First-principles data

ωB97M-V//ωB97X-D3(BJ) predicts that the gas-phase dissociation Rh(dmae)⁺ → Rh + dmae⁺ (rearranged) (dmae: 2-dimethylaminoethoxo) (remark: not checked against measurements; a ground state's spin is unsure; an atom's spin-orbit lowering may be too small) has an E_diss at 0 K of 1.96 eV.